DFT results

[r²SCAN] BaSrF4 (space group P4/mmm), at 300 K: ω at 50% κph accumulation (100 nm grains) = 75 cm⁻¹, ω at 90% κph accumulation (100 nm grains) = 207 cm⁻¹
[r2SCAN+rVV10] CdBeTe2 (space group Cm), at 600 K: ω at 50% κph accumulation (100 nm grains) = 42 cm⁻¹, ω at 90% κph accumulation (100 nm grains) = 104 cm⁻¹